Within HSE06, rhenium monosilicide (P2₁3, No. 198) (remark: doubtful: it includes the strain energy of another functional's geometry) is found to have a formation energy of -0.36 eV atom⁻¹. Experimentally, ReSi (P213) has a formation enthalpy of -52.7 kJ/mol (cubic, 298 K, uncertainty 20.9 kJ/mol).
Co₄NiSc₅ (P4/mmm, No. 123) was studied in PET-OMat-S (machine-learned potential), where its formation energy equals -0.39 eV atom⁻¹.
CdSc₂SeTe₃ (P1, No. 1) was studied in PET-OMat-S (machine-learned potential), where its formation energy equals -0.90 eV atom⁻¹.
As₂GaIn₃Sb₂ (Pmm2, No. 25) was studied in AM05 (remark: doubtful: it includes the strain energy of another functional's geometry), where its formation energy equals -0.14 eV atom⁻¹.